Computed values

Ir in Fm-3m, H-O pair (interstitial H and O off-centre on a vacant Ir site), 108-site supercell, 2.13 Å apart, sharing no host neighbours, H beside 2 Ir, O beside 3 Ir; DFT (r2SCAN) (remark: not checked against measurements; may include binding to the vacancy beside O); binding energy (positive for attraction) 0.782 eV
a Si dangling bond (backed by three O) near the interface of SiO2 on Si0.75Ge0.25(001) strained to Si, 3.6 Å into the amorphous SiO2 from interface 2, total charge +1, reaction: Si-H + H on an anion → bare Si + H2; HISS (remark: one path at one site in one model; the same calculation in HSE06 missed its lab check); E_a (forward) 0.85 eV; reverse activation energy 0.43 eV; energy difference between final and initial states, E_f − E_i 0.42 eV
CH3NHCHCH2* → CH3NHCCH2* + H* on Co(0001); harmonic transition-state theory on r2SCAN+rVV10//rev-vdW-DF2 (remark: the same calculation in rev-vdW-DF2 missed its lab check on barriers); log10 of the forward rate constant in s⁻¹ at 200 °C 8.8; log10 of the forward rate constant in s⁻¹ at 300 °C 9.6; log10 of the forward rate constant in s⁻¹ at 400 °C 10.2; log10(k_rev/s⁻¹) at 300 °C, per site at unit coverages 7.7; log10 of the reactive sticking coefficient at 300 °C 0.0
interstitial H at the coincidence interface of tetragonal MoSi2(110) with Ti(0001), Γ = 1/0.71 atoms/nm², 4:9 interface supercell, twisted by 0.1°, Ti lattice strained 2.8% and 2.5%; DFT (r2SCAN) (remark: not checked against measurements; an idealized interface, with no sites tried inside the Ti; the conductor would break within itself first); free-surface segregation energy from an interstitial site in bulk MoSi2 (negative if bound) (solute on the Ti fracture surface) -2.47 eV
Cl + Ni system (two neutral atoms in free space), pair potential normalized to the Coulomb repulsion of the bare nuclei, lowest electronic state obtained; scalar-relativistic r2SCAN (remark: not checked against measurements); screening function at an interatomic distance of 1.8 Å -0.000855
gaseous RuBr3, name: ruthenium tribromide; ωB97X-D3(BJ); harmonic frequency ω_1 (of 6 modes, lowest first) 56 1/cm; harmonic frequency ω_2 (of 6 modes, lowest first) 62 1/cm; harmonic frequency ω_3 (of 6 modes, lowest first) 72 1/cm; harmonic frequency ω_4 (of 6 modes, lowest first) 242 1/cm; harmonic frequency ω_5 (of 6 modes, lowest first) 319 1/cm; harmonic frequency ω_6 (of 6 modes, lowest first) 345 1/cm
nickel monosilicide in Pnma, no. 62, substitutional yttrium on the silicon site, chemical-potential range limited by precipitation of the pure elements or by vacancies forming spontaneously, without other compounds as competing phases; DFT (r2SCAN) (remark: not checked against measurements); defect formation energy of dissolved Y, Ni-rich chemical potentials, bulk Y reference 0.22 eV; defect formation energy of dissolved Y, Si-rich chemical potentials, bulk Y reference 1.17 eV
MeOH adsorbed on Si(111), with one Cl on each top Si atom, non-dissociative adsorption, θ = 0.87 nm⁻²; HSE06-D3//r2SCAN+rVV10 (remark: not checked against measurements); E_slab+ads − E_slab − E_ads,free -0.20 eV
substitutional Si on the Ga site in freestanding GaSe monolayer; dielectric-dependent range-separated hybrid r2SCAN (remark: one charge is never the lowest in HSE06 (negative U); such values missed their lab check); (+1/0) thermodynamic transition level above the valence band edge 2.60 eV; (+1/0) thermodynamic transition level below the conduction band edge 1.14 eV; vacuum-aligned ε(+1/0) -4.19 eV; (0/-1) thermodynamic transition level above the valence band edge 2.56 eV; (0/-1) thermodynamic transition level below the conduction band edge 1.18 eV; vacuum-aligned ε(0/-1) -4.24 eV
a-InGaZnO4 (cooling rate 3 K/ps), Ga atom (bonded to 4 O; 3.79 Å from the defect) at an O vacancy holding one H (charge -1; as H on metal; the missing O was bonded to 2 In and 1 Zn; nearest metals Zn at 1.4 Å, Ga at 1.5 Å, In at 2.4 Å, Zn at 2.9 Å and Zn at 3.5 Å); DFT (r2SCAN) (remark: not checked against measurements; a learned potential made the glass; metals trap two of the electrons, and in HSE06 such forms are almost never as stable as charge +1; without the cell's charged background, about 0.2 eV higher per unit of positive charge; with the core hole its sign may differ); Ga 1s BE shift (initial state only) vs. mean Ga BE of the defect-free film -0.12 eV; Ga 1s binding energy shift in the initial-state approximation, relative to the same atom without the defect -0.28 eV
germanium, defect pair of a lattice vacancy and an interstitial fluorine atom, total magnetic moment 2 μB for q = -1 and 1 μB for q = -2; DFT (r2SCAN) (remark: the spin is unsure; a lower electronic state was found; such energies were too low in their lab check); vertical optical transition energy for electron ionization at q = -2 0.18 eV; vertical emission energy for radiative hole capture at charge state -2 0.27 eV
a-Hf2Si2O5N2, reaction Si-N + NH3 → Si-NH2 + H-N of one molecule with one Si-N bond, for one typical Si–N bond of length 1.69 Å, Si bound to 2 O and 2 N, departing N bound to 3 Si, Si–N–Si angles of 120° and 151° to this bond; r2SCAN on r2SCAN+rVV10 geometries (remark: barely checked against measurements; a learned potential made the glass; other bonds change too; probably about 0.2 eV too low, to judge by coupled cluster on molecules; the search is unsure in glasses with a metal; the attacked bond doesn't fully break); E_TS (vs. free gas + empty glass) 2.56 eV
a-SiO2 with a surface OH coverage of 4.1 per nm², HfCl4 adsorbed on a full inhibitor layer of methanesulfonic acid (bound by MeSO3H + OH* → CH3SO3* + H2O; 3.4 per nm²), less one molecule per cell,, A = 1.45 nm², P = 10 Pa; transition-state theory on HSE06-D3(BJ)//r2SCAN+rVV10 (remark: not checked against measurements; one patch of a glass that a learned potential made; the slab has a lower form; with estimated vibrations); log10 of the equilibrium site occupancy (fraction of sites) by the intact molecule at 250 °C, neglecting reactions -1.7
acac(ads) + CH3OH(ads) → Hacac(ads) + CH3O(ads) on Ru(0001), Hacac: acetylacetone (enol), acac: acetylacetonate; rev-vdW-DF2 (remark: this method missed its lab check); activation energy relative to the separately adsorbed reactants 0.16 eV
Ge–Si bond cleavage in Ge(SiH3)(OH)2-SiH3 (SiGe cluster model) by HF with acetic acid in aqueous solution, 3 additional explicit water molecules, 1 M preassociated etchant, alternative associative pathway, not the lowest path found; r2SCAN-D4/SMD//B3LYP-D4 (remark: this method missed its lab check; rough, as a constrained structure stands in for a saddle; ωB97M-V's barriers for Ge and SiGe are far above those from measured etch rates); ΔG‡ at 25 °C (maximum rise in G from the reactants or any prior minimum) 138.4 kJ/mol
CH3NC(CH3)(O)NCH3* → Me-amd* + O* on the Cu(111) surface, Me-amd: N,N'-dimethylacetamidinate; harmonic transition-state theory on RPBE//rev-vdW-DF2; log10 of the forward rate constant in s⁻¹ at 200 °C 10.6; log10 of the forward rate constant in s⁻¹ at 300 °C 11.1; log10 of the forward rate constant in s⁻¹ at 400 °C 11.4; log10(k_rev/s⁻¹) at 300 °C, per site at unit coverages -2.8